Calculated properties

| compound | space group | method | Bader partial charge averaged over Ba sites [e] | Bader partial charge averaged over Sr sites [e] | Bader partial charge averaged over Ir sites [e] | Bader partial charge averaged over N sites [e] |
|---|---|---|---|---|---|---|
| tetragonal Ir2SrBaN2 | P-4m2, No. 115 | r²SCAN | 1.36 | 1.47 | -0.14 | -1.28 |